{"formula": "niobium aluminum boride (Nb2AlB6)", "sg": "P6/mmm", "case": "(0001) facet", "xc": "r2SCAN", "workfunction [eV]": 4.76}
{"formula": "silver tin iridium selenide (Ag32Sn7IrSe32)", "sg": "Cm", "xc": "r²SCAN+rVV10", "total magnetic moment per atom [μB per atom]": 0.00}
{"formula": "Zn4SeS3", "sg": "P-43m", "xc": "r²SCAN+rVV10", "E_f [eV/atom]": -0.93}
{"formula": "manganese cobalt silicide (Mn2Co3Si)", "sg": "Cmmm", "xc": "the study of a magnetic slab (r²SCAN)", "bulk-to-surface increase in magnetic moment Δμ of the most strongly magnetic species [Bohr magnetons]": 0.45}
{"formula": "Nb-Mo compound Nb5Mo", "sg": "C2/m", "case": "(30-1) facet", "xc": "r2SCAN", "γ_surf [J/m²]": 2.34}
{"formula": "barium holmium oxide (Ba3Ho2O6)", "sg": "I4/mmm", "xc": "GW (G0W0 from r²SCAN)", "remark": "4f levels left out", "calculated bandgap [eV]": 4.41}
{"formula": "Sc3HfO6", "sg": "P21/m", "xc": "r2SCAN", "calculated bandgap [eV]": 0.00}
{"formula": "copper zinc aluminum telluride (CuZn2AlTe4)", "sg": "I-42m", "case": "Mn atom occupying an Al lattice site (Mn_Al)", "xc": "r²SCAN, against HSE06's band edges", "acceptor CTL w.r.t. VBM [eV]": 0.17, "ionisation energy of the defect's deepest level with respect to the closer band edge [eV]": 0.17}